Calculated properties

Formula, Symmetry, System, Method, Remark, Electron band mass [mₑ]
HgZn4S5, "R3m, no. 160", "+2.4% shear, axes [0001] and [11-20]", GGA-PBE, -, 0.14
GeSi3O8, "P3m1, no. 156", -, r²SCAN, -, 0.59
Ag2TaNbO6, "Amm2, no. 38", -, GGA-PBEsol, -, 0.79
TlAlPAs, "Pmm2, no. 25", -, r²SCAN, -, 0.05
cubic pyrochlore Pb2Nb2O7, -, under biaxial strain of -1.6% in the (001) plane, GGA-PBE, -, 0.91
Li2CdGeO4, "C2/m, no. 12", -, r²SCAN, -, 0.38
strontium stannate, "Pm-3m, no. 221", at 20 gigapascals, GLLB-SC, -, 0.30
Li2TiMoO6, "R3, no. 146", -, GGA-PBEsol, doubtful, 2.42